Calculations on Hg2SSe (Pmn21) with B3LYP (remark: doubtful: it includes the strain energy of another functional's geometry) yield an energy relative to the Cm ordering of -0.850 meV atom⁻¹.

Calculations on GeSiO4 (P-421m) with PBEsol yield an effective mass of electrons of 0.35 m0.